Computed values

r²SCAN run on tetragonal Fe11Co5 in P4/mmm finished: elongation of the equilibrium shape = 1, flatness of the equilibrium shape = 1, mean surface energy of the equilibrium shape = 2.77 J/m², formation energy of a 5 nm particle = 0.091 eV per atom, sphericity of the equilibrium shape = 0.97
r²SCAN+U run on neodymium orthoferrite (NdFeO3) (remark: 4f moments left out) finished: net moment = 0.0 μB/atom